First-principles data

compound  case  functional  remark  result
amorphous InGaZnO4 of low density (4.75 g/cm³)  Ga atom (bonded to 4 O; 3.81 Å from the defect) at an O vacancy (charge 0; the missing O was bonded to 1 In and 1 Ga; nearest metals In at 1.6 Å, Ga at 1.6 Å, In at 3.2 Å, Zn at 3.6 Å and Ga at 3.8 Å)  HSE06 on r²SCAN geometries  such values missed their lab check; a learned potential made the glass  quadrupole coupling C_Q of ⁷¹Ga 20.7 MHz
amorphous In-Ga-O with In:Ga = 1:1  Ga atom (bonded to 4 O; 3.52 Å from the defect) at an O vacancy holding one H (charge -1; as H on metal; the missing O was bonded to 3 In; nearest metals In at 1.6 Å, In at 2.1 Å, Ga at 3.1 Å, In at 3.5 Å and In at 3.6 Å)  HSE06 on r²SCAN geometries  such values missed their lab check; a learned potential made the glass; it may ionize in a larger cell; metals trap two of the electrons, and in HSE06 such forms are almost never as stable as charge +1  quadrupole coupling C_Q of ⁷¹Ga 14.2 MHz
a-In–Ga–Zn–O with cation ratio In:Ga:Zn = 1:1:2  Ga atom (bonded to 4 O; 3.85 Å from the defect) at an O vacancy (charge 0; the missing O was bonded to 1 In, 1 Ga and 2 Zn; nearest metals Zn at 1.6 Å, In at 1.9 Å, Zn at 2.3 Å, Ga at 2.5 Å and Zn at 3.2 Å)  DFT (r2SCAN)  such values missed their lab check; a learned potential made the glass; it may ionize in a larger cell; includes a lasting rearrangement of the glass  quadrupole coupling C_Q of ⁷¹Ga 12.1 MHz; field-gradient asymmetry η 0.18
a-In–Ga–Zn–O with cation ratio In:Ga:Zn = 1:3:2  Ga atom (neighbours O at 1.84, 1.85 and 1.88 Å; H at 1.54 Å; nearest metal Ga at 3.02 Å; 1.54 Å from the defect) at interstitial H (charge -1; as H on metal; nearest metals Ga at 1.5 Å, Zn at 2.5 Å, In at 2.5 Å, Ga at 3.0 Å and Zn at 3.4 Å)  DFT (r2SCAN)  such values missed their lab check; a learned potential made the glass; usually not the lowest form at this charge  quadrupole coupling C_Q of ⁷¹Ga -23.0 MHz; field-gradient asymmetry η 0.53
a-In–Ga–Zn–O with cation ratio In:Ga:Zn = 2:1:2  Ga atom (with a share of the trapped electrons; neighbours O at 1.88, 1.97, 2.16 and 2.35 Å; nearest metal Zn at 2.65 Å; 1.62 Å from the defect) at an O vacancy (charge 0; the missing O was bonded to 1 In, 1 Ga and 1 Zn; nearest metals Ga at 1.6 Å, Zn at 1.6 Å, In at 2.0 Å, In at 3.5 Å and Ga at 3.6 Å)  HSE06 on r²SCAN geometries  such values missed their lab check; a learned potential made the glass; the sign means little, as η is near 1  quadrupole coupling C_Q of ⁷¹Ga 23.0 MHz; field-gradient asymmetry η 0.98
a-In–Ga–Zn–O with cation ratio In:Ga:Zn = 3:1:2  Ga atom (bonded to 4 O; 3.25 Å from the defect) (the higher in coupling of 2 such) at interstitial H (charge -1; as a hydroxyl; nearest metals Zn at 2.2 Å, In at 2.5 Å, In at 2.7 Å, Ga at 3.3 Å and Ga at 3.3 Å)  HSE06 on r²SCAN geometries  such values missed their lab check; a learned potential made the glass; the structure isn't a minimum in HSE06; it may ionize in a larger cell; metals trap two of the electrons, and in HSE06 such forms are almost never as stable as charge +1; includes a lasting rearrangement of the glass; the sign means little, as η is near 1  quadrupole coupling C_Q of ⁷¹Ga -16.4 MHz
a-In–Ga–Zn–O with cation ratio In:Ga:Zn = 1:2:1  Ga atom (bonded to 4 O; 3.69 Å from the defect) at an O vacancy holding one H (charge +1; as H on metal; the missing O was bonded to 1 In, 1 Ga and 1 Zn; nearest metals Ga at 1.7 Å, Zn at 1.9 Å, In at 2.9 Å, Zn at 3.5 Å and Ga at 3.5 Å)  LAK on r²SCAN geometries  such values missed their lab check; a learned potential made the glass; includes a lasting rearrangement of the glass  quadrupole coupling C_Q of ⁷¹Ga 22.1 MHz
a-In–Ga–Zn–O with cation ratio In:Ga:Zn = 10:1:1  Ga atom (bonded to 4 O; 2.39 Å from the defect) at interstitial H (charge -1; as a hydroxyl; nearest metals Ga at 2.4 Å, In at 2.8 Å, In at 3.0 Å, In at 3.1 Å and In at 3.1 Å)  DFT (r2SCAN)  such values missed their lab check; a learned potential made the glass; metals trap two of the electrons, and in HSE06 such forms are almost never as stable as charge +1; includes a lasting rearrangement of the glass  quadrupole coupling C_Q of ⁷¹Ga 12.1 MHz; field-gradient asymmetry η 0.78